Calculated properties

According to rVV10, C20H20S2 (P-1) (remark: doubtful) has a hole conductivity effective mass (directional harmonic mean) of 3.051 m_0. At the GFN1-xTB (tight binding) level, Zr5SSe9 (P3m1) (at 4.5 GPa) (remark: doubtful: it relaxed to a cell whose proportions differ from the given one's by over 8%) shows a V/N of 22.2 Å³ per atom. At the PET-MAD-S 1.6 (machine-learned potential) level, Pd2Fr2Br3Cl3 (R-3m) shows a V/N of 27.4 Å³ per atom. According to MACE-MPA-0 (machine-learned potential), GaInCdGeN4 (I-4) (uniaxially strained by -1% along [100]) has a V/N of 13.6 Å³ per atom. At the HSE06 hybrid DFT level, HfFr2Cl6 (P-3m1) shows a V/N of 33.9 Å³ per atom. According to r2SCAN meta-GGA, SrLa2Te2F4 (I4/mmm) has a V/N of 21.2 Å³ per atom. According to r2SCAN meta-GGA, Tl4Sc2InLuSe8 (C2/m) (at 0.5 GPa) has a maximum distance from Se to its first-shell neighbors of 2.803 Å and a relative volume variation of -1.048 %. According to r2SCAN meta-GGA, AlWSe4 (Pmmm) has a theoretical density of 6.602 g/cm³, an average nearest-neighbor distance of 2.499 Å, a lattice constant a of 3.628 Å, a cell length b of 8.515 Å, a unit cell dimension c of 8.577 Å and an avg. NN distance at the Se site (3 neighbors) of 2.518 Å. At the DFT (PBEsol) level, SnAsO4 (I-4m2) shows a formation energy from the elements of -1.33 eV/atom. At the DFT (PBEsol) level, SnGeS4 (P-42c) shows a V/N of 24.7 Å³ per atom. At the mBEEF level, Pd2ZrO6 (P-31m) shows a CBM effective mass of 0.87 m_0. According to SG4, Cu4NaRbCl4I2 (Pm) has a CBM effective mass of 0.36 m_0. At the r2SCAN meta-GGA level, SnPbSi4CGe5 (R3) (+2.4% biaxial strain in the (0001) plane) shows a V/N of 22.3 Å³ per atom. According to optB88-vdW, cubic strontium titanate (+1.2% biaxial strain parallel to (111)) has a strain energy Es of 3.974 meV per atom and an average in-plane normal stress (+ tensile, − compressive) of 4.292 GPa. According to HSE06 hybrid DFT, Cr7V (I4/mmm) (at 6 GPa) has a single-crystal elastic constant C33 of 597.9 GPa, a single-crystal elastic constant C44 of 103.8 GPa, a Voigt-Reuss-Hill Poisson ratio ν_VRH of 0.302, a speed of sound (longitudinal, polycrystalline) of 8.019 km s⁻¹, a shear sound speed (polycrystalline) of 4.271 km s⁻¹ and a Debye temperature from elastic constants of 637.5 K. At the HSE06+D3 level, As7PS12 (Pm) shows a theoretical density of 3.583 g/cm³, an average nearest-neighbor distance of 2.250 Å, a lattice constant a of 11.12 Å, a cell length b of 3.484 Å, a unit cell dimension c of 11.24 Å and a β angle of the conventional unit cell of 90.38 degrees.